| formula | symmetry | theory | E$_{onset}$ (direct absorption, α = 1/μm) [eV] | theoretical absorption onset relative to the band gap [eV] | E$_{onset}$ (direct absorption, α = 10/μm) [eV] | linear absorption coefficient (direct transitions, 589 nm) [per μm] | ideal solar cell efficiency η (thickness L = 0.5 μm, direct absorption) [%] |
|---|---|---|---|---|---|---|---|
| Hg3VS2F6 | C2/m | r2SCAN+U+rVV10 shifted to the HSE06 gap | 4.51 | 1.45 | 4.78 | 0.00 | 0.4 |
| triclinic C$_{24}$H$_{23}$NO$_5$S | P1 | r2SCAN+rVV10 shifted to the HSE06 gap | 3.09 | 0.02 | 3.97 | 0.00 | 1.4 |
| rhombohedral OsAgF$_6$ | R-3 | r2SCAN shifted to the HSE06 gap | 3.07 | 0.12 | 3.17 | 0.00 | 3.7 |
| triclinic H$_3$S$_2$ | P1 | r2SCAN+rVV10 shifted to the HSE06 gap | 5.01 | 0.35 | 5.08 | 0.00 | 0.0 |